First-principles data

Compound; Space group; Theory; Volume [Å³ per atom]
Cu18Mg4LaBa; No. 187; r²SCAN; 15.0